Sc2NiPd (P4/mmm) by HISS (remark: doubtful: differences from other cells or methods may come from unequal k-meshes, smearings or other settings; without LO-TO splitting) -> top optical phonon 280 cm-1
SrCr2C2 (I4/mmm) by MACE-MPA-0 (machine-learned potential) -> shear modulus (Hill average) 27.56 GPa, Young's modulus (Hill average) 75.93 GPa, elastic constant C11 214.0 GPa, elastic constant C12 83.68 GPa, elastic constant C13 49.49 GPa, elastic constant C33 156.2 GPa
TiAl3-type Pd3In (I4/mmm), +2.25% uniaxial strain along [110] by GGA-PBEsol -> volume 15.7 Å³/atom
FeVNb (Imma), +2.4% biaxial strain in the (010) plane by PBEsol+SOC -> density of states within about 0.2 eV of the Fermi level 1.270 states/eV per atom, largest spin moment on one atom 0.938 μB, largest orbital moment on one atom, in size 0.039 μB
2H-WS2 (P63/mmc), +2.25% shear strain between [11-20] and [0001] by r²SCAN+D3(BJ) -> energy relative to the unstrained cell 0.475 meV/atom, shear stress 0.371 GPa
Zn3Zr2Nb (P4/mmm) by HSE -> volume 17.7 Å³/atom
CrTiZr2Hf2N6 (C2) by GGA-PBEsol (remark: not the ground state) -> density of states within about 0.4 eV of the Fermi level 0.431 states/eV per atom, spin polarisation near the Fermi level 14.92 %, shear modulus (Hill average) 154.1 GPa, Young's modulus (Hill average) 387.9 GPa, highest zone-centre vibration of the computed cell 600.5 cm⁻¹, largest spin moment on one atom 2.094 μB
NaAgCdGeSe4 (I-4) by evGW@r²SCAN -> computed smallest direct gap 2.212 eV
AlIn5As6 (P3m1), -2.25% uniaxial strain along [1-100] by HSE -> computed smallest direct gap 0.618 eV, energy relative to the unstrained cell 3.704 meV/atom, uniaxial stress, positive in tension -1.899 GPa
BaPbTe2 (R-3m) by PET-MAD-S 1.6 (machine-learned potential) -> lowest optical phonon at the zone centre (negative if imaginary) 41.53 cm⁻¹
Zn2NH (R-3m) by DFT-LDA -> elastic constant C44 -71.07 GPa
Zn2HgCdSe4 (P3m1), at 2 GPa by HSE -> computed band gap 1.14 eV
ZrTaGaC (P-3m1) by GGA-PBEsol -> energy of formation -0.69 eV/atom
KHBr2 (C2/c), on the lattice of KHI2 by r²SCAN+D3(BJ)-ATM -> lowest optical phonon at the zone centre (negative if imaginary) -38.94 cm⁻¹, mean electronic relative permittivity 2.235, long-wavelength refractive index (mean over directions) 1.495
CdAg2GeS3Se (Cm) by HSE -> mean distance from Ag to its 4 nearest neighbours 2.585 Å
Bi4CaSrO8 (Cm), -1.2% biaxial strain in the (100) plane by HSE06+D3(BJ) -> computed band gap 3.78 eV
Te3SeO8 (Pm) by DFT-LDA (remark: doubtful: it includes the strain energy of another functional's geometry) -> energy of formation -1.10 eV/atom
Al3Co2Ni (P4/mmm) by PET-OMat-S (machine-learned potential) (remark: without LO-TO splitting) -> top optical phonon 365 cm-1
AlGaN2 (Pmmn), +4.5% shear strain between [010] and [001] by PET-OMAD-S (machine-learned potential) -> mean lattice thermal conductivity at 300 K 13.65 W/(m K), mean lattice thermal conductivity at 300 K with a single isotope of each element 13.71 W/(m K)
Pb3CdSnTe5 (R3m) by SG4 -> volume 31.3 Å³/atom
Cd2Sc (P6/mmm) by r²SCAN (remark: without LO-TO splitting) -> top optical phonon 166 cm-1
Ba2CrNbO6 (Fm-3m) by LAK (remark: not the ground state; doubtful: it includes the strain energy of another functional's geometry) -> energy of formation -3.11 eV/atom
AlB4N5 (Imm2), +2% biaxial strain in the (001) plane by GGA-PBEsol -> lowest optical phonon at the zone centre (negative if imaginary) 299.4 cm⁻¹, mean lattice thermal conductivity at 300 K 152.4 W/(m K), mean lattice thermal conductivity at 300 K with a single isotope of each element 171.3 W/(m K)
FrCsTiCl6 (F-43m) by HSE -> volume 33.0 Å³/atom
AlGa2HgY (F222) by HSE -> computed band gap 0.00 eV
Zn4CdSTe4 (I-4) by HSE -> lowest optical phonon at the zone centre (negative if imaginary) 58.48 cm⁻¹
Al2CO (R-3m), +0.75% biaxial strain in the (10-10) plane by PET-OMat-S (machine-learned potential) -> energy relative to the unstrained cell 1.398 meV/atom, mean in-plane stress, positive in tension 2.895 GPa
NaGeO6I (P312) by GGA-PBEsol -> shear modulus (Hill average) 35.45 GPa, Young's modulus (Hill average) 89.87 GPa, elastic constant C11 223.4 GPa, elastic constant C12 97.94 GPa, elastic constant C13 17.63 GPa
MgZnO2 (Cmmm), at 1.5 GPa by r²SCAN -> mean lattice thermal conductivity at 300 K 27.18 W/(m K), mean lattice thermal conductivity at 300 K with a single isotope of each element 28.90 W/(m K)
NiPtIr2 (I-4m2), +1.5% biaxial strain in the (001) plane, other dimensions held by TPSS -> computed band gap 0.00 eV
PbCd4SeTe4 (R3m) by GGA-PBEsol -> energy of formation -0.34 eV/atom
InBrI2 (Cm) by HSE06+D3 -> mean distance from the In site to its 4 nearest neighbours 2.701 Å